At the GGA-PBE level, Fe2Hf5O13 (#8) shows a formation energy of -2.8 eV per atom. At the r²SCAN level, SrRh6Tl4 (#187) shows a volume of 20 Å³ per atom. According to r2SCAN+rVV10, KHf2Te6 (#38) has a density of 6.91 g/cm³, an energy above competing phases of 22 meV/atom, a cohesive energy of 4.13 eV/atom and a states at Fermi level of 0.12 per eV per atom. According to r²SCAN, NbW3B2 (#42) has a volume of 13 Å³ per atom. According to HSE06, half-Heusler VRuSb has a computed least direct gap of 1.79 eV. According to r²SCAN, Ni2CuIn4Ga (#166) (NM calculation) has a bulk modulus of 99 GPa. According to DD-r2SCANH with spin-orbit coupling, lead(II) sulfate (#121) has an excess of the least direct gap over the band gap by DD-r2SCANH of 0.00 eV. At the GGA-PBE level, LiSmSe2 (#141) (remark: 4f levels left out) shows a computed band gap of 1.5 eV.